Calculated properties

hexagonal Mn₂ZnC [P6₃/mmc, hexagonal], (10-10) facet, 4.9 Å film by DFT (r2SCAN) → total magnetic moment per atom 1.6 Bohr magnetons per atom
trigonal SrMnCr₂O₈ [P-3, trigonal], substitutional Mo on the Cr site (Mo_Cr), 1 in 6 by rVV10+U (remark: not the ground state) → total spin moment per cell 15 μB, largest local spin magnetic moment μ_spin 4.471 μB
trigonal Si₅C [P-3m1, trigonal], neutral vacancy on the Si sublattice (V_Si) (site 2 of 5), 36-atom cell by MS2 → density of electronic states g(E) within roughly 0.4 eV on either side of the Fermi level 0.139 states/eV per atom
trigonal ScZrN [P3m1, trigonal], substitutional O on the N site (O_N), 1 in 9 by rVV10 (remark: doubtful: it includes the strain energy of another functional's geometry) → ΔE_sub -2.1 eV
Rb2Li2ZnCdSe4 [C222] by SCAN+rVV10 → me* 0.21 mₑ
Au8Al [C2/m], (100) surface, 8.8 Å film by DFT (PBEsol) → workfunction 5.1 eV
Ca8Rh [Fm-3m], (111) surface, 6.4 Å film by DFT (PBEsol) → E_surf 0.4 J m-2
monoclinic BeZn₃SeTe₃ [Cm, monoclinic], (010) facet, 10.3 Å film by hybrid DFT (HSE06) → calculated energy band gap 2.7 eV
hexagonal Y₆AlSb₂ [P-62m, hexagonal], (10-10) facet, 14.1 Å film by hybrid DFT (HSE06) → calculated energy band gap 0.0 eV
Mg4PtPdGe2, (11-20) film, about 9 Å thick, with Cd for the outermost Mg by DFT (r2SCAN) → workfunction 4.4 eV
rhombohedral yttrium oxychloride [R-3m, rhombohedral], substitutional S on the Cl site (S_Cl), 1 in 8 by MACE-MPA-0 (machine-learned potential) (remark: doubtful: it includes the strain energy of another functional's geometry) → ΔE_sub 2.6 eV
triclinic BaGeTe₃ [P-1, triclinic] by DFT (PBEsol) → formation energy -0.7 eV atom⁻¹
SrRuO3 [Imma] by DFT (r2SCAN) (remark: doubtful: two programs disagree under PBEsol) → reflectivity R(λ = 589 nm) 16.96 %, extinction coefficient at 589 nm 0.800
rhombohedral Y₈CP₃Se₃ [R-3m, rhombohedral], neutral C interstitial (Cᵢ), 30-atom cell by SCAN+rVV10 → density of electronic states g(E) within roughly 0.4 eV on either side of the Fermi level 0.392 states/eV per atom
monoclinic Ti₂Pt₆CuAg₃ [Cm, monoclinic] by DFT (r2SCAN) → density of electronic states g(E) within roughly 0.4 eV on either side of the Fermi level 0.416 states/eV per atom, TiPt₃Ag₂–TiPt₃Cu₂ mixing energy (Cmmm endmembers as reference) 16.10 meV per atom
ThNAt [P4/nmm], sheet, 1 layer by PET-MAD-S 1.6+D3(BJ) (machine-learned potential) → formation energy -2.0 eV atom⁻¹